Simulation summary

According to RPBE, an adsorbed Ta monomer on compressively strained Cu(110) (1.5%, biaxial) (remark: not checked against measurements; the adatom is metastable, as it's lower once it enters or rearranges the surface; it may sink or react before it hops; the adatom is partly embedded, or the surface buckles under it) has a hopping diffusion barrier in the easiest direction of 0.230 eV, a hopping diffusion barrier in the second easiest direction of 2.263 eV and a barrier for exchange with a surface atom of 0.033 eV.